| crystal | symmetry | theory | energy relative to the P41212 phase [meV per atom] |
|---|---|---|---|
| SiO2 | I41/amd | MACE-MPA-0 (machine-learned potential) | 265.5 |